* ZnTe (F-43m), N on Te's site, charge -1: HSE06 hybrid DFT distance from N to Zn (the 4 nearest Zn) 2.00 Å, stretching force constant between N and Zn (the 4 nearest Zn) 6.0 eV/Å²
* a-InZnO (In:Zn = 5:1), O atom (neighbours In at 2.06 Å (which has 5 O), In at 2.16 Å (5 O), In at 2.32 Å (6 O); 2.36 Å from the defect) at an O vacancy (charge +2; the missing O was bonded to 4 In; nearest metals In at 2.1 Å, In at 2.2 Å, In at 2.4 Å, In at 2.8 Å and In at 3.6 Å), 1 eV broadening, energies calibrated against the measured ZnO peak: LAK with a full core hole on r2SCAN geometries (remark: such values missed their lab check; a learned potential made the glass) onset of the O K-edge absorption (where the cross-section reaches 0.25 Mb) 529.92 eV, centroid of the O K-edge absorption (over 528 to 548 eV) 538.07 eV, peak energy of the O K-edge absorption (1st of 4 peaks) 533.3 eV, peak energy of the O K-edge absorption (2nd of 4 peaks) 536.8 eV, peak energy of the O K-edge absorption (3rd of 4 peaks) 541.9 eV, peak energy of the O K-edge absorption (4th of 4 peaks) 546.3 eV
* (101) surface of α-cristobalite SiO2 with a single-silanol density of 4.9 nm⁻², etch step (*O)3Si(CH3) + H2O(g) → (*O)2Si(CH3)(OH) + *OH (H2O breaking the Si-O back bond), periodic slab with a lateral area of 1.63 nm²: transition-state theory on r2SCAN+rVV10 (remark: this method missed its lab check on barriers) log10 of the rate constant of crossing the barrier in s⁻¹ (from the adsorbed state, 25 °C) -21.3, log10 of the rate constant of crossing the barrier in s⁻¹ (from the adsorbed state, 250 °C) -6.9, log10 of the rate constant of crossing the barrier in s⁻¹ (from the adsorbed state, 600 °C) 0.8
* gaseous NbF5(NHMe2)⁻, doublet, anion of: (dimethylamine)pentafluoroniobium: ωB97X-D3(BJ) Hirshfeld charge on the Nb atom 0.72 e, least positive Hirshfeld charge on one F atom -0.39 e, most positive Hirshfeld charge on one F atom -0.32 e, Hirshfeld charge on the dimethylamine ligand 0.08 e, Hirshfeld spin population on the Nb atom 0.81, lowest Hirshfeld spin population on one F atom 0.00
* ordered Hf0.5Zr0.5O2 (Pc, #7), (Al_Hf + W_Hf) complex, polar orthorhombic phase, Hf and Zr in alternate (001) planes, charge 0, spin 1/2, about C1 symmetry, nucleus: Zr with 7 O at 2.06 to 2.27 Å, 3.39 Å from the atom with the most spin: r2SCAN on HSE06 geometries (remark: not checked against measurements) quadrupole coupling eQVzz/h of ⁹¹Zr 35.2 MHz
* tetragonal P4mm KNbO3(001) slab between two Ni-terminated NiAl(001) contacts held at the same potential, 16 cation planes thick, ending in NbO2 below and KO above, CsCl-type NiAl strained to fit the film, abrupt single-domain model, polarized toward the top interface, reached by spontaneous reversal from the opposite polarity, planes counted from the interface that the polarization points away from: r2SCAN+rVV10 (remark: not checked against measurements) out-of-plane polar cation-anion offset in cation plane 13 0.15 Å, out-of-plane polar cation-anion offset in cation plane 14 0.08 Å, out-of-plane polar cation-anion offset in cation plane 15 0.17 Å, out-of-plane polar cation-anion offset in cation plane 16 -0.17 Å
* AlSb (F-43m) at 6.25% Si occupancy of the Al site (1.1×10²¹ Si atoms per cm³), ordered neutral dopants, lattice constants fixed at pristine r2SCAN+rVV10 values: r2SCAN meta-GGA (remark: not checked against measurements) mean linear lattice strain if the cell were freed -0.036 %, linear lattice strain per dopant density -0.34 Å³, calculated change in the band gap from the dopants' lattice strain alone -0.001 eV
* H_i in a-In-Si-O (In:Si = 5:1), charge -1, hydroxyl O bonded to In at 2.22, 2.23 and 2.23 Å, next O at 1.61 Å from H: r2SCAN meta-GGA (remark: a learned potential made the glass; this method's wavenumbers just missed their lab check) harmonic O-H stretch wavenumber 2846 cm-1, O-H bond length 1.007 Å, Bader charge of H 0.61 e
* rearrangement cyclo[C(CH3)(NCH3)N(CH3)SiH]* → SiHN(C(CH3)(NCH3))(CH3)* on Ni (111): RPBE//rev-vdW-DF2 (remark: not checked against measurements) reaction energy (each species adsorbed separately) -0.95 eV
* amorphous HfO2 surface at a coverage of 6.7 F atoms per nm², surface Hf atom (bonded to 5 O and F, and to F of the adsorbate; 3.2 Å below the adsorbate-free surface's top heavy atom; one of 2 alike) beside reacted XeF2 (split into Xe (with no bond to the surface) and 2 × F (on Hf)), 0.84 nm⁻² coverage: HSE06 ΔSCF on r2SCAN+rVV10 geometries (remark: its lab check passed, but had no case like this; one small patch, and a learned potential made the glass; the surface is metastable, as it has a lower form; its calibration, in a metal, may not carry over; other products may be lower; less sure for a transition metal in a compound) core-level Hf 4f7/2 binding energy (from the vacuum level of the adsorbate-free surface, calibrated to one measured line) 22.32 eV
* gas-phase electron-impact dissociative ionization e + ZrF4(OH2) → ZrF3(OH2)⁺ + F + 2e: CCSD(T)//ωB97X-D3(BJ) (remark: not checked against measurements) thermochemical threshold energy at 0 K 13.05 eV
* RuCl(CO)3–Cl bond-breaking step RuCl2(CO)3* → RuCl(CO)3* + Cl* on Al-terminated RuAl(100) with 1.9 CH3CH(CH2)CH3 nm⁻² preadsorbed, simulation cell of 1.07 nm² in the surface plane: harmonic transition-state theory on rev-vdW-DF2 (remark: this method missed its lab check on clean surfaces' barriers; it may split as it lands; no saddle was found on the path; may be too fast, as any rise to the separated fragments isn't counted) log10 of the forward rate constant in s⁻¹ (200 °C) 13.0, log10 of the forward rate constant in s⁻¹ (300 °C) 13.1, log10 of the forward rate constant in s⁻¹ (400 °C) 13.1